Simulation summary

Within LDA, CsRb2In9 (I-4m2) (remark: doubtful: it includes the strain energy of another functional's geometry) is found to have an energy of mixing ΔE_mix (reference states: CsIn3 and RbIn3, both in space group I-4m2) of 4.250 meV atom⁻¹.